| formula | space group | functional | shear modulus (Hill average) [GPa] | Young's modulus (Hill average) [GPa] | elastic constant C11 [GPa] | elastic constant C12 [GPa] | elastic constant C13 [GPa] | elastic constant C33 [GPa] |
|---|---|---|---|---|---|---|---|---|
| HgCaSr4 | P4/mmm, No. 123 | PET-OMAD-S (machine-learned potential) | 10.43 | 25.82 | 35.29 | 5.34 | 11.25 | 22.47 |